Computed values

N₂H₄* + O* → NH₂NH* + OH* on Ru(10-15) predosed to 8.9 O per nm², 1.35 nm² surface supercell by harmonic transition-state theory on optB88-vdW//rev-vdW-DF2 (remark: the same calculation in rev-vdW-DF2 missed its lab check on clean surfaces' barriers; the layer rearranges into a higher form than its reference, and a lower one may exist; the search may have missed a lower arrangement of the layer) → log10 of the site-normalized forward rate constant in s⁻¹ at unit coverages, 200 °C 9.6, log10 of the site-normalized forward rate constant in s⁻¹ at unit coverages, 300 °C 10.1, log10 of the site-normalized forward rate constant in s⁻¹ at unit coverages, 400 °C 10.5, log10 of the reverse rate constant in s⁻¹ at 300 °C, per site at unit coverages 10.1
Mo interstitial in a-GeSe, average of the lowest-energy sites of the cells by r²SCAN+rVV10 on r²SCAN geometries (remark: not checked against measurements; a learned potential made the glass; charge or spin leaves the guest in some cells; inside a band) → (5+/4+) defect level above the top of the valence band -0.24 eV, (4+/3+) defect level above the top of the valence band -0.17 eV
zinc-blende silicon carbide, Si-site Cu (Cu_Si), 3C polytype, charge 0, spin 3/2, about Td symmetry, nucleus: Cu with 4 C at 2.01 Å, part of the defect and with the most spin by r²SCAN on HSE06 geometries → Voronoi spin population of the atom 0.685 electrons
amorphous SiO₂ surface at a coverage of 4.1 F atoms per nm², N atom (bonded to C and N) of intact adsorbed 1,2,4-triazole, adsorbed at an areal density of 0.69/nm² by PBEsol ΔSCF on r²SCAN+rVV10 geometries (remark: its lab check passed, but had no case like this; one small patch, and a learned potential made the glass; the surface is metastable, as it has a lower form) → binding energy E_b of the nitrogen 1s level with respect to the vacuum level of the surface without adsorbates (calibrated to one measured line) 406.77 eV
hydrogen-covered AlN(0001), reaction N2H4(g) + H* → N2H3* + H2(g) (exchange with a surface group; the molecule's H atom bonds to the surface group's H atom, and the rest of the molecule stays on the surface) at a surface Al atom, 3/4 of top-layer atoms capped by H, 1.00 nm² supercell by r²SCAN+rVV10 (remark: charges from the smooth valence density) → net Bader charge of the reacting Al at the TS 2.39 e, net Bader charge of the reacting N at the TS -1.08 e
hydroxylated m-HfO₂(-111) (2.3 terminal OH, 2.3 bridging OH and 2.3 H₂O per nm²), reaction O-H* + SiH3(NiPr2) → O-SiH3* + HNiPr2 (first ligand exchange), surface cell area 1.31 nm² by HSE06-D3(BJ)//r²SCAN+rVV10 (remark: r2SCAN+rVV10 missed its lab check on barriers; a higher saddle may lie on the way; the by-product is still bonded; the path ends above the lowest product, and the step's own rise may be far lower) → E_a,overall incl. desorption (largest energy increase from any state to a later one) 1.05 eV
dissociation of adsorbed HCl into adsorbed Cl and H on Si-terminated IrSi(011) (lattice axes ordered b < a < c) precovered with 12.7 F per nm², 1.57 nm² surface supercell by harmonic transition-state theory on RPBE//rev-vdW-DF2 (remark: the layer has a lower arrangement that the search missed; the surface itself rearranges; counts from the reactant's rearranged layer; the search may have missed a lower arrangement of the layer; may include a further rebuilding of the surface; the layer is metastable; any barrier to entering the layer is left out; only an estimate, as no saddle converged) → log10 of the reactive sticking probability at 300 °C, assuming no blocking by the layer -8.6
AlH(CH₃)₂(ads) → Al(CH₃)₂(ads) + H(ads) over Cp-precovered (2.4 per nm²) Al/Ni-terminated NiAl(110), 1.64 nm² surface supercell by harmonic transition-state theory on optB88-vdW//rev-vdW-DF2 (remark: the same calculation in rev-vdW-DF2 missed its lab check on clean surfaces' barriers; the layer rearranges into a higher form than its reference, and a lower one may exist; the search may have missed a lower arrangement of the layer; any barrier to entering the layer is left out) → log10 of the reactive sticking probability at 300 °C, assuming no blocking by the layer 0.0
bare wurtzite ZnO(10-10), ordered monolayer of the carboxylic acid C11H5F17O2 (R-COOH → RCOO* + H*, R = 1H,1H,2H,2H-perfluorodecyl, H* on a surface anion), 2.39 molecules per nm², 2 per cell by rev-vdW-DF2 (remark: this kind of calculation missed its lab check) → SAM thickness (uncoated surface's top atom to molecules' top atom, H atoms excluded) 10.3 Å
heavily doped AlSb (F-43m) with 1.56% substitution of Sb by O ([O] = 2.7×10²⁰ cm⁻³), periodic neutral dopants, r2SCAN+rVV10 lattice of the undoped material, dopant site symmetry 3m, SOC not included by LAK on r²SCAN geometries (remark: not checked against measurements) → calculated lowest maj.-spin in-gap IB mean energy, E − E_VBM 0.28 eV, calculated bottom of the lowest-lying majority-spin impurity band within the bandgap, relative to the VBM 0.11 eV, calculated top of the lowest majority-spin impurity band in the gap above the valence band edge 0.33 eV, occupation of the lowest majority-spin impurity-derived band between the VBM and CBM 100 %, share on O of the lowest majority-spin impurity band in the gap 6 %, projection onto O's neighbours of the lowest-lying spin-majority in-gap impurity band 26 %
TiN(001)/m-ZrO₂(010)/TiN(001) stack with 5.5 extra O atoms per nm², O atom (bonded to 1 Ti at 1.92 Å and 2 Zr at 2.02 to 2.27 Å; 2.8 Å from the defect's centre; 2.1 Å into the monoclinic ZrO2(010) from the electrode's outer plane) at C on N's site (in the electrode's outer plane) in a stack by r²SCAN ΔSCF (remark: atoms' shifts narrowly missed their lab check; one small model of the interface; the shift's zero is unsure by a few tenths of an eV) → O 1s core-level shift relative to the mean binding energy 3 to 5.5 Å from the metal in defect-free monoclinic ZrO₂(010) -0.60 eV
Mo(110) with 0.5 ML O in threefold hollows, (2×1), one impact of a neutral 35 eV Ar atom, incident along the normal, on a line that passes 0.97 Å from Mo 0.1 Å below the top and 1.70 Å from Mo at the top, slab at 0 K, at the moment of the greatest force on the projectile by r²SCAN+rVV10 on r²SCAN geometries (remark: not checked against measurements; one trajectory, not a mean) → potential energy V (zero for the slab at rest with the projectile far away) 18.61 eV
cubic yttrium oxide in Ia-3, No. 206, Y-site Ca adjacent to O-site F (Ca_Y–F_O), charge +1, spin 1/2, on the Y site with 6 O at a mean 2.28 Å, about C1 symmetry, nucleus: F with 3 Y at 2.34 to 2.47 Å and 1 Ca at 2.43 Å, part of the defect, 3.65 Å from the atom with the most spin by PBEsol on HSE06 geometries → Voronoi spin population of the atom 0.000 electrons
Cu2O in Pn-3m, interstitial H, charge +1, Cs symmetry, local vibrational mode: the highest of 6 found about its light atoms, mainly a stretch of O-H by DFT-r2SCAN (remark: the structure may be metastable in r2SCAN) → fraction of the mode's kinetic energy localized on the defect's H atom 0.94, modal KE fraction (O neighbour, 0.98 Å from defect H) 0.06, displacement angle θ relative to ⟨111⟩ (defect H) 5 °
reactant complex of the gas-phase protolysis SiH(N(CH3)2)3 + HCl → SiHCl(N(CH3)2)2 + HN(CH3)2, singlet state by ωB97X-D3(BJ) → entropy change from the isolated reactants at 298 K and 1 bar -142.1 J/(mol K), net charge of the first reactant fragment from Hirshfeld population analysis 0.43 e
H₃O⁺-mediated Si–O bond hydrolysis in Si(OH)₃–OSi(OH)₂F (SiO₂ cluster model) in aqueous solution, explicit solvation by 3 further H2O, 1 mol dm⁻³ etchant, by an associative mechanism by PBE0-D3(BJ)/SMD//B3LYP-D4 (remark: this method missed its lab check; probably too high, as the hydronium must stay beside the bond) → G_rel of the reactant complex (RC) at 25 °C, with the infinitely separated reactants set to zero 25.2 kJ/mol, ΔG‡(TS1) vs. separated reactants (Si–O formation + H transfer, 25 °C) 65.2 kJ/mol, relative Gibbs energy of intermediate 1 (adduct, 25 °C, separated reactants = 0) 59.3 kJ/mol, relative Gibbs energy of TS2 (2 H transfers, 25 °C, separated reactants = 0) 86.7 kJ/mol, Gibbs free energy of the second intermediate (adduct) relative to the separated reactants at 25 °C 87.5 kJ/mol, Gibbs free energy change from the separated reactants to the product complex at 25 °C 43.5 kJ/mol
single Ti adatom on monolayer h-BN under 3% of biaxial tension by r²SCAN+rVV10 (remark: this method missed its lab check on barriers) → lowest hopping diffusion barrier 0.252 eV
ordered Hf₀.₅Zr₀.₅O₂ in Cmmm, No. 65, O-site Se (Se_O), occupying the 4j lattice site, whose first shell has 2 hafnium and 1 zirconium atoms at 2.10 Å on average by r²SCAN with HSE06 band edges (remark: an unsure finite-size correction; the host's gap may be too narrow) → (6+/4+) defect level above the top of the valence band 1.48 eV, (6+/4+) defect level below the bottom of the conduction band 3.82 eV
Langmuir–Hinshelwood step acac(a) + N$_2$H$_4$(a) → Hacac(a) + NH$_2$NH(a) over Rh(100), Hacac: acetylacetone (enol), acac: acetylacetonate by harmonic transition-state theory on r²SCAN+rVV10//rev-vdW-DF2 (remark: the same calculation in rev-vdW-DF2 missed its lab check on barriers; a lower minimum lies just before the saddle) → log10 of the site-normalized forward rate constant in s⁻¹ at unit coverages, 200 °C 8.6, log10 of the site-normalized forward rate constant in s⁻¹ at unit coverages, 300 °C 9.2, log10 of the site-normalized forward rate constant in s⁻¹ at unit coverages, 400 °C 9.6
ZrO₂ (zirconia) in Pca2₁, No. 29, polar orthorhombic, axes b < c < a, uniaxial tension along [010], other stresses relaxed by RPBE → σ_true (tension, ε = 10.6%) 28.6 GPa
rutile tin dioxide, Sn-site Cr (Cr_Sn), charge 0, spin 1, about D2h symmetry, nucleus: O with 3 Sn at 2.05 to 2.07 Å, 3.8 Å from the atom with the most spin, mean of 4 alike by r²SCAN on HSE06 geometries → ¹⁷O quadrupole coupling constant 6.28 MHz, Voronoi spin population of the atom 0.004 electrons
clean GaN(10-10) slab, N atom (bonded to 2 C and Ti; one of 2 alike) of intact adsorbed Ti(NMe2)4, adsorbed at an areal density of 1.01/nm² by PBEsol ΔSCF on r²SCAN+rVV10 geometries (remark: not checked against measurements; partly dissociated, with a bond stretched by over 18%) → N 1s binding energy minus that of N bonded to 2 C and Ti in gas-phase Ti(NMe2)4 0.40 eV
anatase titanium dioxide, O-site F adjacent to Ti-site Y (F_O–Y_Ti), charge +1, spin 1/2, about C2v symmetry, nucleus: F with 2 Ti at 2.16 to 2.18 Å and 1 Y at 2.22 Å, part of the defect, 4.55 Å from the atom with the most spin by PBEsol on HSE06 geometries (remark: a lower, rearranged state exists) → Voronoi spin population of the atom -0.001 electrons
antiferrodistortive strontium titanate, Ti-site Co (Co_Ti), charge +1, spin 1, about C1 symmetry, nucleus: O with 1 Co at 1.86 Å, 1 Ti at 2.11 Å and 3 Sr at 2.65 to 2.75 Å, 1.86 Å from the atom with the most spin by PBEsol on HSE06 geometries (remark: a lower, rearranged state exists; some of the distortion may be the host's own) → isotropic part of the ¹⁷O hyperfine tensor -1.80 MHz, anisotropic part b of the ¹⁷O hyperfine interaction (A∥ = a_iso + 2b) 3.23 MHz, ¹⁷O quadrupole coupling constant -8.59 MHz, Voronoi spin population of the atom -0.014 electrons
HfB2 in P6/mmm, Mg migration by the vacancy mechanism, on Hf's site, paired with a vacancy of Hf by RPBE on r²SCAN geometries (remark: not checked against measurements; activation energies built on it missed their lab check) → migration energy in the (001) plane 5.53 eV, upper bound on the migration barrier for three-dimensional diffusion 8.55 eV, E_saddle,max (solute hops) − E_min (solute–vacancy pair) 2.30 eV
amorphous oxide of Ga and Zn in the atomic ratio 1:2, O atom (bonded to 1 Ga and 3 Zn; to 1 Ga and 2 Zn without the defect; 3.33 Å from the defect) at an O vacancy holding one H (charge -1; as H on metal; the missing O was bonded to 1 Ga and 2 Zn; nearest metals Zn at 1.5 Å, Ga at 1.6 Å, Zn at 1.9 Å, Ga at 3.2 Å and Zn at 3.2 Å) by DFT-r2SCAN (remark: such values missed their lab check; a learned potential made the glass; metals trap two of the electrons, and in HSE06 such forms are almost never as stable as charge +1) → ¹⁷O quadrupolar coupling constant C_Q 3.04 MHz, η_Q 0.56
Pd₂Si (palladium silicide) in P-62m, No. 189, Si-site Zr (Zr_Si), most favorable crystallographically distinct site by RPBE on r²SCAN geometries (remark: not checked against measurements) → solution energy of Zr relative to bulk Zr and bulk Si 0.43 eV
Pt in Fm-3m, Mn on Pt's site at the top of the slip by 1/6[11-2] on (111) by DFT-r2SCAN → Bader charge of Mn at the site nearest the fault plane 1.13 e, d_min(Mn–X) at the site nearest the fault plane, X = any neighboring atom 2.743 Å, net atomic charge of Mn from Bader analysis, far from the fault 1.13 e, Mn nearest-neighbour distance far from the fault plane 2.752 Å, relaxation volume at a bulk-like site far from the fault plane -1.1 Å3
the reaction TiBr4* → TiBr3* + Br* on Al-terminated Al3Ti(110) precovered with 7.1 CH3 per nm², 1.4 nm² cell by rev-vdW-DF2 (remark: this method missed its lab check on clean surfaces' barriers; the layer has a lower arrangement that the search missed; the search may have missed a lower arrangement of the layer; the layer is metastable; getting through the layer probably has a higher barrier) → transition-state energy relative to the gas-phase reactant 0.73 eV
adsorbed SiH₃SiH₂ on Si-terminated NbSi₂(10-12) carrying 6.5 pre-adsorbed Br per nm², 1.53 nm² surface supercell by rev-vdW-DF2 (remark: the surface itself rearranges; the layer rearranges into a higher form than its reference, and a lower one may exist; an adsorbed state may be short-lived) → shortest Si-Si bond length at the adsorbate/surface interface 2.47 Å, smallest bond length between Si of the adsorbate and Nb of the surface 2.63 Å, smallest bond length between H of the adsorbate and Nb of the surface 1.88 Å, longest Si-H bond length in the adsorbate 1.78 Å, intramolecular Si–Si bond length of the adsorbed species 2.37 Å
diamond cubic silicon in Fd-3m, No. 227, Cd on a lattice site (Cd_Si), total magnetic moment 2 μB for q = 0 and 1 μB for q = -1 by HISS (remark: the spin is unsure; such values missed their lab check) → vertical PL energy, conduction band electron captured by the defect at q = 0 0.62 eV, vertical defect-to-conduction-band transition energy, initial charge -1 0.94 eV, E_em for hole capture at q = -1 (vertical, if radiative) 0.48 eV, vertical hole photoionization energy of the defect in charge state 0 0.80 eV
ordered Ga₀.₁₂₅Al₀.₈₇₅N in Cm, No. 8, Al-site Ba (Ba_Al), ordered-alloy cell, site 2a, N coordination number 4, mean interatomic distance to these N atoms 1.90 Å by DFT-HSE06 (remark: a lower state may be missing; not checked against measurements) → zero-phonon energy for electron capture at a centre of charge 0 3.65 eV, lattice relaxation energy for electron capture by the 0 charge state 0.77 eV, mean phonon energy ħω for electron capture at q = 0 67 meV, lower bound on the electron–phonon coupling strength (Huang–Rhys S) for electron capture at defect charge 0 11.6, classical barrier for nonradiative electron capture in the 0 charge state 2.68 eV, luminescence peak if a centre of charge 0 captures an electron radiatively 2.88 eV